Simulation summary

Within r2SCANh, rutile SnO2 is found to have a net magnetic moment of 0.00 μB per atom.
Rb2Mg(CO3)2 (space group R-3m) was studied in r²SCAN, where its net magnetic moment equals 0.00 μB per atom.
Within r²SCAN, NbW8Mn (space group R3m) is found to have a net magnetic moment of 0.00 μB per atom.
Within r²SCAN, LuAuIn (space group F-43m) is found to have a net magnetic moment of 0.00 μB per atom.